Calculated properties

RuIr5 [Cmmm], (100) surface, 3.8 Å film / LDA (remark: doubtful: it includes the strain energy of another functional's geometry) / surface energy 4.00 J m-2